Relaxed structures from a DFT study of interstitial C near the interface of nitrided SiO2 on 4H-SiC(11-20)

They can include metastable forms and reference structures, such as a clean host or a free molecule. Learned potentials proposed many of the starting structures, and made any amorphous part.

A periodic cell (C69H4N12O60Si107, charge +1, net moment 1 μB), relaxed in r2SCAN:
252
Lattice="10.6618 0 0 0 10.0772 0 0.2082 1.0451 27.3764" pbc="T T T"
Si 2.64 0.143 0.619
C 2.746 2.107 0.601
Si 8.018 0.397 0.724
Si 0.989 2.831 0.697
Si 6.225 7.803 0.718
C 6.31 9.677 0.713
Si 6.264 2.836 0.806
Si 4.614 5.278 0.813
Si 0.948 7.81 0.8
N 7.859 2.148 0.94
N 0.936 4.605 0.943
N 6.246 4.593 0.921
N 4.65 7.028 0.913
N 10.011 7.061 0.928
N 1.003 9.573 0.872
Si 10.05 5.339 1.003
C 3.627 9.64 2.142
Si 0.082 0.211 2.199
Si 5.385 0.243 2.219
C 0.047 2.102 2.166
Si 3.603 2.722 2.239
Si 8.914 2.737 2.234
C 1.892 7.134 2.245
C 7.214 7.152 2.171
Si 3.668 7.74 2.227
Si 8.975 7.782 2.22
C 8.969 9.68 2.153
C 5.361 2.126 2.268
C 3.625 4.623 2.261
C 8.937 4.633 2.264
Si 1.883 5.256 2.286
Si 7.168 5.269 2.253
Si 2.728 0.202 3.734
C 6.291 9.672 3.744
Si 8.072 0.224 3.756
C 2.703 2.102 3.752
C 8.068 2.122 3.786
Si 0.93 2.733 3.763
Si 6.279 2.746 3.794
C 0.954 4.63 3.798
C 6.298 4.641 3.796
Si 4.516 5.259 3.807
Si 9.838 5.269 3.833
C 4.527 7.158 3.785
C 9.843 7.17 3.778
Si 0.972 7.781 3.788
Si 6.304 7.784 3.76
C 0.946 9.67 3.761
Si 0.066 0.223 5.309
Si 5.399 0.223 5.294
C 0.056 2.117 5.301
C 5.386 2.118 5.309
Si 3.607 2.736 5.306
Si 8.945 2.74 5.328
C 3.616 4.626 5.321
C 8.945 4.63 5.333
Si 1.843 5.259 5.334
Si 7.173 5.269 5.331
C 1.852 7.155 5.313
C 7.184 7.162 5.295
Si 3.629 7.783 5.316
Si 8.957 7.789 5.319
C 3.62 9.671 5.28
C 8.951 9.673 5.293
C 2.72 2.119 6.84
Si 0.946 2.744 6.846
Si 6.274 2.747 6.849
C 4.511 7.16 6.847
C 9.844 7.16 6.844
Si 0.957 7.785 6.849
Si 6.286 7.787 6.837
C 0.952 9.672 6.843
C 6.281 9.673 6.826
Si 2.726 10.304 6.835
Si 8.057 10.306 6.84
C 8.05 2.121 6.851
C 0.949 4.632 6.854
C 6.279 4.635 6.851
Si 4.505 5.264 6.858
Si 9.839 5.267 6.864
C 5.381 2.124 8.369
C 10.715 2.12 8.375
Si 3.607 2.748 8.386
Si 8.939 2.745 8.391
C 3.611 4.636 8.382
C 8.942 4.633 8.383
Si 1.837 5.267 8.388
Si 7.17 5.27 8.385
C 1.846 7.161 8.373
C 7.177 7.163 8.363
Si 3.619 7.788 8.386
Si 8.951 7.787 8.378
C 3.613 9.677 8.371
C 8.947 9.674 8.371
Si 5.389 10.309 8.365
Si 10.722 10.305 8.389
C 2.711 2.125 9.924
C 8.041 2.124 9.921
Si 0.933 2.745 9.919
Si 6.266 2.753 9.906
C 0.941 4.633 9.912
C 6.274 4.641 9.91
Si 4.503 5.272 9.916
Si 9.828 5.265 9.917
C 4.514 7.168 9.919
C 9.844 7.16 9.903
Si 0.959 7.785 9.909
Si 6.289 7.792 9.9
C 0.948 9.674 9.931
C 6.279 9.678 9.887
Si 2.723 10.307 9.921
Si 8.055 10.308 9.911
C 5.378 2.139 11.429
C 10.701 2.121 11.448
C 3.62 4.649 11.445
C 8.924 4.631 11.446
Si 1.837 5.261 11.441
Si 7.152 5.278 11.446
C 1.853 7.166 11.428
C 7.18 7.174 11.425
Si 8.966 7.792 11.437
C 8.938 9.682 11.447
Si 5.395 10.315 11.416
Si 8.918 2.737 11.472
Si 3.591 2.758 11.467
Si 3.631 7.792 11.463
C 3.609 9.689 11.462
Si 10.715 10.301 11.481
Si 9.845 5.277 12.947
C 6.286 9.684 12.947
C 2.661 2.141 13.043
C 8.012 2.115 13.042
Si 0.887 2.719 13.015
Si 6.247 2.765 12.985
C 0.932 4.621 12.977
C 6.262 4.654 13.015
Si 4.481 5.286 13.005
C 4.552 7.167 13.027
C 9.89 7.163 12.965
Si 0.997 7.783 12.984
Si 6.317 7.791 12.982
Si 2.697 10.334 13.007
Si 8.061 10.289 13.013
C 0.945 9.671 13.074
N 10.567 2.002 14.321
N 5.215 2.14 14.258
N 3.491 4.624 14.317
N 2.017 7.104 14.252
N 7.32 7.131 14.28
N 9.003 9.57 14.346
Si 1.883 5.367 14.412
Si 8.933 7.808 14.443
Si 5.329 10.454 14.355
Si 8.984 2.759 14.532
Si 3.636 2.872 14.472
C 8.991 4.657 14.507
Si 7.24 5.37 14.455
Si 3.591 7.825 14.493
C 3.637 9.688 14.48
Si 10.589 10.327 14.547
H 3.134 10.046 15.388
O 6.328 10.097 15.555
O 0.912 5.141 15.721
H 8.405 2.278 15.805
O 6.466 4.9 15.795
O 9.633 7.086 15.754
Si 9.967 5.47 15.865
O 4.204 7.362 15.926
O 3.129 2.529 16
O 0.442 9.897 16.053
O 4.154 4.698 17.115
Si 6.434 10.054 17.129
Si 5.743 5.044 17.212
O 9.467 4.912 17.297
Si 3.322 3.345 17.405
Si 4.699 7.609 17.442
O 7.894 9.502 17.472
O 6.383 1.453 17.724
O 5.884 6.555 17.748
O 5.252 9.108 17.683
Si 0.564 9.985 17.673
O 0.445 1.454 18.099
O 1.893 3.624 18.08
O 1.994 9.418 18.165
O 6.39 4.008 18.259
O 4.191 2.521 18.511
O 3.497 7.348 18.492
O 10.132 9.171 18.568
Si 5.8 2.574 18.694
Si 9.811 4.962 18.86
Si 8.564 9.329 18.919
Si 0.95 2.683 18.995
O 0.331 6.059 19.099
Si 2.732 8.52 19.29
O 10.301 3.528 19.419
O 7.85 8.022 19.542
O 8.526 5.43 19.734
O 8.264 10.563 19.94
O 3.848 9.4 20.051
O 6.283 2.306 20.197
O 1.796 2.21 20.284
O 1.702 7.897 20.383
Si 0.569 6.77 20.532
Si 8.319 6.838 20.506
Si 7.182 1.183 20.927
O 9.784 7.335 21.043
Si 4.509 9.859 21.439
O 6.115 10.13 21.426
O 0.973 5.614 21.622
O 7.21 6.634 21.665
O 3.769 1.159 21.823
Si 2.346 1.904 21.751
O 8.007 1.959 22.098
O 1.191 1.018 22.48
O 4.176 8.696 22.512
O 2.604 3.239 22.643
O 9.555 4.18 22.596
O 6.857 4.231 22.756
Si 10.8 5.186 22.932
Si 6.618 5.825 22.935
Si 8.201 3.317 22.961
O 5.134 6.367 23.346
O 10.212 6.586 23.532
Si 4.794 7.926 23.772
O 1.096 4.666 24.131
O 6.229 8.576 24.091
Si 0.931 10.94 24.065
Si 2.218 3.493 24.191
O 7.576 6.176 24.201
O 10.016 10.856 24.343
O 8.41 2.876 24.523
Si 8.986 6.852 24.488
O 1.753 9.67 24.599
O 1.521 2.175 24.819
O 8.794 8.394 24.808
O 7.441 10.598 25.004
Si 8.777 1.424 25.144
O 3.482 3.837 25.128
O 3.85 8.198 25.069
Si 7.32 9.01 25.162
C 9.374 5.629 25.824
Si 2.759 9.185 25.761
Si 4.024 4.002 26.644
O 6.992 8.409 26.622
O 3.364 10.472 26.614
O 9.112 1.365 26.724
O 5.585 3.483 26.839
H 0.502 3.588 26.808
O 1.852 8.337 26.804
O 4.119 5.626 26.886
O 9.623 5.507 26.986
H 5.968 11.067 27.204

A periodic cell (C69H4N12O60Si107, charge +1, net moment 1 μB), relaxed in r2SCAN:
252
Lattice="10.6618 0 0 0 10.0772 0 0.2082 1.0451 27.3764" pbc="T T T"
Si 2.633 0.164 0.616
C 2.724 2.122 0.57
Si 0.949 2.874 0.648
Si 9.945 5.391 0.686
Si 6.187 7.797 0.724
C 6.298 9.667 0.72
Si 8.012 0.352 0.781
Si 6.267 2.83 0.786
Si 4.586 5.269 0.785
Si 0.931 7.838 0.788
N 7.858 2.107 0.906
N 0.869 4.638 0.853
N 6.213 4.585 0.9
N 4.616 7.021 0.916
N 10.007 7.138 0.919
N 1.004 9.6 0.866
C 0.041 2.117 2.141
C 8.931 4.653 2.122
C 3.616 9.648 2.141
Si 0.075 0.229 2.191
Si 5.371 0.249 2.217
C 5.348 2.132 2.25
Si 3.582 2.735 2.212
Si 8.913 2.761 2.18
C 3.58 4.63 2.226
Si 1.815 5.264 2.208
Si 7.162 5.268 2.204
C 1.872 7.144 2.229
C 7.201 7.156 2.158
Si 3.642 7.74 2.22
Si 8.977 7.785 2.204
C 8.962 9.683 2.2
Si 2.717 0.209 3.724
C 2.693 2.108 3.735
Si 0.917 2.744 3.732
Si 9.819 5.27 3.734
Si 6.294 7.788 3.743
C 6.283 9.68 3.742
Si 8.065 0.239 3.761
C 8.061 2.142 3.756
Si 6.269 2.758 3.771
C 0.933 4.635 3.754
C 6.282 4.651 3.765
Si 4.491 5.265 3.77
C 4.514 7.165 3.776
C 9.828 7.17 3.765
Si 0.954 7.783 3.766
C 0.937 9.677 3.755
Si 0.058 0.232 5.296
Si 5.39 0.232 5.284
C 0.047 2.126 5.283
C 5.379 2.127 5.295
Si 3.597 2.744 5.284
Si 8.935 2.755 5.298
C 3.601 4.633 5.298
C 8.936 4.643 5.28
Si 1.823 5.266 5.293
Si 7.16 5.275 5.298
C 1.839 7.162 5.298
C 7.172 7.169 5.285
Si 3.617 7.789 5.301
Si 8.947 7.791 5.299
C 3.611 9.678 5.276
C 8.943 9.68 5.296
C 2.713 2.128 6.829
C 8.045 2.132 6.836
Si 0.936 2.752 6.826
Si 6.266 2.756 6.832
C 0.939 4.64 6.831
C 6.272 4.644 6.834
Si 4.492 5.272 6.835
Si 9.826 5.275 6.826
C 4.501 7.167 6.838
C 9.833 7.168 6.832
Si 0.948 7.791 6.832
Si 6.278 7.794 6.823
C 0.944 9.68 6.838
C 6.274 9.682 6.823
Si 2.72 10.312 6.825
Si 8.052 10.315 6.832
C 5.378 2.134 8.363
C 10.711 2.13 8.367
Si 3.599 2.756 8.374
Si 8.932 2.756 8.377
C 3.604 4.644 8.37
C 8.937 4.643 8.366
Si 1.825 5.275 8.369
Si 7.16 5.279 8.368
C 1.837 7.169 8.364
C 7.168 7.171 8.355
Si 3.613 7.796 8.374
Si 8.945 7.795 8.367
C 3.607 9.685 8.368
C 8.941 9.683 8.37
Si 5.385 10.318 8.359
Si 10.718 10.314 8.381
C 2.709 2.134 9.92
C 8.04 2.135 9.918
Si 0.928 2.753 9.912
Si 6.261 2.763 9.899
C 0.936 4.641 9.905
C 6.271 4.651 9.905
Si 4.494 5.28 9.906
Si 9.82 5.274 9.909
C 4.508 7.177 9.912
C 9.837 7.168 9.898
Si 0.955 7.794 9.902
Si 6.286 7.8 9.894
C 0.945 9.683 9.93
C 6.276 9.687 9.887
Si 2.722 10.316 9.918
Si 8.055 10.318 9.91
C 5.379 2.149 11.429
C 10.702 2.13 11.448
C 3.617 4.658 11.443
Si 1.83 5.269 11.438
Si 7.148 5.288 11.445
C 1.848 7.175 11.424
C 7.177 7.183 11.423
Si 8.964 7.801 11.435
C 8.939 9.692 11.449
Si 5.397 10.325 11.42
Si 8.916 2.748 11.472
Si 3.589 2.766 11.465
C 8.922 4.641 11.454
Si 3.63 7.801 11.458
C 3.609 9.697 11.463
Si 10.717 10.31 11.484
C 2.663 2.148 13.045
C 8.016 2.13 13.049
Si 0.887 2.726 13.018
Si 6.248 2.776 12.988
C 0.929 4.629 12.984
C 6.264 4.665 13.022
Si 4.479 5.294 13.006
Si 9.841 5.286 12.967
C 4.552 7.176 13.022
C 9.887 7.173 12.966
Si 0.995 7.792 12.983
Si 6.317 7.801 12.983
C 6.291 9.695 12.955
Si 2.703 10.341 13.013
Si 8.067 10.303 13.019
C 0.949 9.68 13.081
N 2.014 7.111 14.249
N 10.572 2.011 14.329
N 5.219 2.149 14.261
N 3.489 4.631 14.319
N 7.322 7.144 14.282
Si 1.879 5.376 14.42
Si 8.935 7.823 14.446
N 9.01 9.584 14.354
Si 5.342 10.463 14.372
Si 8.988 2.77 14.547
Si 3.638 2.879 14.475
Si 7.24 5.384 14.471
Si 3.59 7.828 14.488
C 3.648 9.693 14.489
C 8.996 4.673 14.554
Si 10.598 10.337 14.564
H 3.14 10.049 15.395
O 6.354 10.129 15.574
O 0.915 5.159 15.738
H 8.41 2.274 15.814
O 6.459 4.93 15.812
O 9.643 7.119 15.757
Si 9.976 5.508 15.923
O 4.196 7.333 15.913
O 3.137 2.531 16.003
O 0.453 9.909 16.075
O 4.155 4.696 17.131
Si 5.739 5.058 17.232
Si 6.417 10.035 17.153
Si 3.33 3.338 17.414
O 9.532 5.069 17.42
Si 4.659 7.609 17.433
O 5.178 9.125 17.635
O 7.822 9.386 17.55
Si 0.553 10.002 17.702
O 6.416 1.427 17.773
O 5.852 6.571 17.774
O 0.384 1.472 18.113
O 1.897 3.607 18.082
O 1.989 9.488 18.241
O 6.405 4.011 18.261
O 4.213 2.514 18.509
O 3.441 7.367 18.467
O 10.117 9.163 18.569
Si 5.82 2.576 18.707
Si 0.941 2.685 19.004
Si 9.876 5.043 18.995
Si 8.558 9.305 18.975
O 0.433 6.072 19.315
Si 2.762 8.556 19.321
O 10.323 3.56 19.46
O 7.904 8.039 19.733
O 8.626 5.505 19.935
O 8.281 10.597 19.932
O 3.955 9.363 20.052
O 6.298 2.33 20.219
O 1.812 2.173 20.264
O 1.785 7.973 20.476
Si 0.668 6.848 20.719
Si 8.44 6.912 20.74
Si 7.203 1.198 20.93
O 9.903 7.45 21.218
Si 4.562 9.82 21.467
O 6.16 10.149 21.464
Si 2.366 1.862 21.728
O 3.781 1.104 21.826
O 1.07 5.795 21.897
O 7.454 6.729 22.001
O 8.059 1.991 22.088
O 1.212 0.964 22.45
O 4.255 8.644 22.537
O 2.625 3.195 22.619
O 9.735 4.148 22.566
Si 8.323 3.384 22.844
O 7.005 4.316 22.826
Si 0.212 5.218 23.138
Si 6.816 5.893 23.237
O 5.268 6.348 23.495
Si 4.892 7.914 23.821
O 10.139 6.379 23.953
O 6.346 8.57 24.038
Si 1.063 10.839 24.04
Si 2.303 3.414 24.188
O 1.198 4.58 24.236
O 10.159 10.679 24.394
O 1.936 9.597 24.526
O 7.639 6.063 24.629
C 8.684 2.952 24.713
O 1.603 2.085 24.799
O 8.854 8.293 25.029
O 7.55 10.528 25.016
O 3.59 3.736 25.092
Si 9.071 6.688 25.107
O 3.993 8.209 25.142
Si 7.379 8.924 25.191
Si 8.964 1.15 25.291
O 8.868 3.841 25.491
Si 2.851 9.169 25.789
Si 4.042 3.979 26.625
O 9.523 6.194 26.575
O 6.874 8.392 26.617
O 3.394 10.489 26.626
O 5.6 3.456 26.824
H 0.419 3.602 26.789
O 4.115 5.606 26.847
O 1.871 8.37 26.798
O 9.213 1.138 26.865
H 5.976 11.073 27.206

A periodic cell (C69H4N12O60Si107, charge +1, net moment 1 μB), relaxed in r2SCAN:
252
Lattice="10.6618 0 0 0 10.0772 0 0.2082 1.0451 27.3764" pbc="T T T"
Si 2.644 0.178 0.59
C 2.727 2.141 0.568
Si 0.967 2.897 0.625
Si 8.054 0.241 0.719
Si 9.98 5.418 0.664
Si 6.198 7.799 0.707
C 6.313 9.687 0.703
N 7.84 2.198 0.764
Si 6.149 2.911 0.773
Si 4.555 5.313 0.773
Si 0.952 7.856 0.776
N 6.186 4.633 0.901
N 0.887 4.655 0.859
N 4.617 7.056 0.908
N 10.025 7.157 0.916
N 1.014 9.619 0.853
C 0.057 2.132 2.126
C 8.94 4.679 2.111
C 3.625 9.671 2.126
Si 0.099 0.237 2.179
Si 5.379 0.262 2.207
C 5.357 2.149 2.243
Si 3.576 2.755 2.203
C 3.582 4.651 2.224
Si 1.823 5.285 2.214
Si 7.158 5.293 2.205
C 1.881 7.165 2.228
C 7.21 7.174 2.154
Si 3.648 7.767 2.218
Si 8.992 7.782 2.199
C 8.982 9.69 2.171
Si 9 2.825 2.27
Si 2.728 0.225 3.718
Si 8.069 0.239 3.744
C 2.703 2.125 3.727
C 8.056 2.149 3.716
Si 0.937 2.764 3.74
Si 9.832 5.298 3.743
Si 6.3 7.801 3.742
C 0.946 9.694 3.744
C 6.29 9.696 3.727
Si 6.264 2.783 3.768
C 0.939 4.653 3.752
C 6.287 4.668 3.759
Si 4.493 5.285 3.769
C 4.521 7.184 3.769
C 9.837 7.189 3.762
Si 0.967 7.8 3.765
Si 0.067 0.245 5.292
Si 5.396 0.244 5.282
C 0.052 2.14 5.271
C 5.387 2.14 5.284
Si 3.604 2.76 5.285
Si 8.946 2.771 5.295
C 3.608 4.648 5.292
C 8.94 4.655 5.27
Si 1.831 5.282 5.298
Si 7.165 5.29 5.3
C 1.846 7.178 5.293
C 7.178 7.183 5.278
Si 3.624 7.803 5.301
Si 8.952 7.805 5.3
C 3.618 9.693 5.266
C 8.949 9.696 5.276
C 2.719 2.139 6.819
C 8.049 2.142 6.816
Si 0.943 2.764 6.827
Si 6.271 2.768 6.83
C 0.943 4.651 6.825
C 6.276 4.656 6.827
Si 4.498 5.284 6.836
Si 9.833 5.286 6.827
C 4.506 7.179 6.831
C 9.838 7.18 6.824
Si 0.954 7.803 6.832
Si 6.282 7.804 6.824
C 0.949 9.692 6.827
C 6.28 9.693 6.812
Si 2.725 10.322 6.823
Si 8.056 10.324 6.826
C 7.173 7.18 8.349
C 5.383 2.142 8.353
C 10.715 2.138 8.357
Si 3.606 2.765 8.372
Si 8.94 2.764 8.371
C 3.608 4.653 8.363
C 8.94 4.652 8.357
Si 1.832 5.284 8.369
Si 7.166 5.288 8.368
C 1.841 7.178 8.357
Si 3.616 7.804 8.374
Si 8.948 7.803 8.366
C 3.612 9.694 8.359
C 8.946 9.692 8.357
Si 5.389 10.325 8.357
Si 10.723 10.322 8.379
C 2.713 2.14 9.911
C 8.045 2.14 9.905
Si 0.934 2.758 9.909
Si 6.268 2.768 9.896
C 0.94 4.647 9.898
C 6.274 4.656 9.898
Si 4.5 5.286 9.904
Si 9.825 5.279 9.906
C 4.511 7.183 9.905
C 9.841 7.175 9.89
Si 0.957 7.799 9.899
Si 6.288 7.806 9.892
C 0.949 9.689 9.922
C 6.28 9.693 9.88
Si 2.725 10.321 9.915
Si 8.057 10.323 9.905
C 10.705 2.133 11.44
C 5.383 2.152 11.421
C 8.925 4.644 11.445
C 3.62 4.661 11.435
Si 1.834 5.272 11.435
Si 7.152 5.29 11.443
C 1.851 7.178 11.416
C 7.179 7.186 11.416
Si 8.966 7.803 11.431
C 8.942 9.695 11.441
Si 5.4 10.328 11.417
Si 3.594 2.769 11.461
Si 8.922 2.75 11.466
Si 3.631 7.803 11.455
C 3.613 9.7 11.456
Si 10.719 10.312 11.481
C 2.667 2.148 13.037
C 8.02 2.129 13.038
Si 0.892 2.725 13.015
Si 6.252 2.775 12.983
C 0.931 4.629 12.977
C 6.266 4.664 13.015
Si 4.482 5.294 13.002
Si 9.844 5.287 12.962
C 4.553 7.176 13.015
C 9.888 7.174 12.959
Si 0.995 7.792 12.977
Si 6.319 7.801 12.98
C 6.293 9.696 12.951
Si 2.706 10.341 13.009
Si 8.07 10.302 13.014
C 0.951 9.68 13.076
N 2.014 7.108 14.239
N 10.575 2.007 14.323
N 5.224 2.145 14.255
N 3.492 4.628 14.311
N 7.323 7.141 14.275
N 9.01 9.582 14.347
Si 1.882 5.374 14.415
Si 8.935 7.82 14.442
Si 5.347 10.458 14.374
Si 8.991 2.768 14.54
Si 3.643 2.876 14.471
C 8.997 4.67 14.544
Si 7.24 5.381 14.469
Si 3.59 7.824 14.483
C 3.65 9.69 14.484
Si 10.599 10.331 14.566
H 3.141 10.045 15.39
O 6.351 10.111 15.579
O 0.916 5.155 15.73
O 9.643 7.11 15.749
H 8.408 2.27 15.804
O 6.456 4.926 15.806
Si 9.976 5.499 15.918
O 4.186 7.314 15.903
O 3.136 2.518 15.992
O 0.442 9.889 16.076
O 4.149 4.675 17.125
Si 5.733 5.041 17.23
Si 6.394 10.005 17.162
Si 3.328 3.314 17.412
O 9.525 5.04 17.402
Si 4.637 7.587 17.43
O 5.134 9.112 17.623
O 7.773 9.317 17.579
Si 0.527 9.963 17.711
O 6.415 1.401 17.773
O 5.837 6.556 17.769
O 0.374 1.436 18.114
O 1.891 3.569 18.078
O 6.401 3.987 18.249
O 1.954 9.435 18.26
O 4.213 2.488 18.5
O 3.418 7.327 18.457
O 10.079 9.13 18.566
Si 5.821 2.552 18.708
Si 0.932 2.65 19.002
Si 9.861 5.008 18.982
Si 8.523 9.262 19.001
O 0.418 6.038 19.296
Si 2.738 8.502 19.331
O 10.314 3.527 19.445
O 7.881 8.006 19.79
O 8.605 5.471 19.906
O 8.255 10.569 19.933
O 3.936 9.305 20.059
O 6.287 2.31 20.221
O 1.804 2.131 20.261
O 1.775 7.904 20.491
Si 0.652 6.778 20.721
Si 8.424 6.847 20.762
Si 7.194 1.184 20.947
O 9.892 7.383 21.228
Si 4.552 9.765 21.471
O 6.138 10.128 21.46
Si 2.343 1.814 21.731
O 3.738 1.026 21.847
O 1.038 5.693 21.872
O 7.457 6.609 22.03
O 8.047 1.946 22.102
O 1.168 0.951 22.46
O 4.286 8.57 22.535
O 2.625 3.152 22.611
O 9.667 4.115 22.621
Si 8.323 3.261 23.008
O 6.998 4.202 22.963
Si 10.833 5.151 23.128
Si 6.841 5.785 23.292
O 5.305 6.293 23.569
Si 4.931 7.869 23.831
O 10.183 6.376 23.934
O 6.378 8.536 24.046
Si 1.031 10.818 24.052
Si 2.281 3.381 24.17
O 1.17 4.531 24.231
O 10.148 10.655 24.441
O 8.611 2.737 24.528
O 1.933 9.577 24.517
O 7.698 5.995 24.667
O 1.629 2.045 24.812
O 8.88 8.277 25.015
O 7.547 10.517 25.041
O 3.559 3.756 25.078
Si 9.111 6.68 25.075
O 4.021 8.21 25.147
Si 8.908 1.291 25.155
Si 7.419 8.922 25.18
Si 2.866 9.17 25.764
Si 3.996 4.015 26.597
O 9.602 6.225 26.552
O 6.914 8.393 26.623
O 3.405 10.495 26.614
O 9.181 1.294 26.769
O 5.551 3.488 26.816
H 0.456 3.624 26.76
O 4.089 5.639 26.844
O 1.9 8.379 26.802
C 8.546 3.83 27.021
H 6.011 11.086 27.175
